Q: What does DFT (PBEsol) give for monoclinic Cu₃PS₄ (copper thiophosphate) [Pm] (+0.8% (001) biaxial strain) (remark: doubtful)?
A: The average in-plane normal stress (+ tensile, − compressive) is 1.390 GPa.

Q: What does DFT (PBEsol) give for orthorhombic CdZn₉ [Amm2] (-1.5% (001) biaxial strain)?
A: The average in-plane normal stress (+ tensile, − compressive) is -0.805 GPa.

Q: What does DFT (PBE) give for tetragonal Ge₅SiN₈ [I-4] (+3% biaxial strain in (001), no Poisson relaxation)?
A: The average in-plane normal stress (+ tensile, − compressive) is 11.63 GPa.

Task: estimate the DFT (PBE) result for α-Si3N4 [P31c] (+1.5% biaxial strain in the (0001) plane, other dimensions held).
Answer: average in-plane normal stress (+ tensile, − compressive) 7.687 GPa